| crystal | space group | theory | mixing energy relative to CdTe and HgTe in the F-43m structure [meV/atom] |
|---|---|---|---|
| CdHgTe2 | P-4m2, No. 115 | DFT-LDA | 3.914 |